First-principles data

We ran r2SCAN (CP2K, on a learned potential's structure, mesh ang: 28, transmission mesh ang: 130) on a GB in Ru with boundary plane (11-23) and found that its specific resistance is 0.624 fΩ m².
When a Σ11(113) GB in Cu with interstitial S at site 1 is calculated with LDA (SIESTA, on a learned potential's structure, basis: double-ζ polarised, mesh ang: 28, transmission mesh ang: 130), the specific resistance is 1.041 fΩ m².
We ran LDA (SIESTA, on a learned potential's structure, single-ζ) on the O-doped Cu Σ9(114) grain boundary (small-volume substitutional site) and found that its specific resistance is 0.503 fΩ m².
We ran r2SCAN (CP2K, on a learned potential's structure, mesh ang: 28, transmission mesh ang: 130) on a Σ17(410) boundary in copper missing its loosely packed atom and found that its specific resistance is 0.264 fΩ m².
We ran r2SCAN (our DFT code, on a learned potential's structure, lead ang: 26, mesh ang: 28, transmission mesh ang: 130) on a Σ7(123) grain boundary in Mo with its roomy atom taken out, in a 2-fold cell and found that its specific resistance is 0.854 fΩ m².